| Formula | Symmetry | Method | Electron work function [eV] |
|---|---|---|---|
| NbTc2(1 0 3) slab | I4/mmm | r2SCAN | 4.57 |
| Nb2N3(0 1 3) slab | Pnma | r2SCAN | 4.36 |